| Crystal | Method | Remark | Energy barrier measured from the isolated adsorbed reactants [eV] |
|---|---|---|---|
| reaction Mo(CH2CHCH2)Cp(CO)2* + O* → Mo(CH2CHCH)Cp(CO)2* + OH* on Mo(110) | rev-vdW-DF2 | this method missed its lab check | 1.67 |
| step in which adsorbed CHCHCHCHC and adsorbed O react to give adsorbed CCHCHCHC and adsorbed OH on Ru(10-11) | optB88-vdW//rev-vdW-DF2 | the same calculation in rev-vdW-DF2 missed its lab check | 1.30 |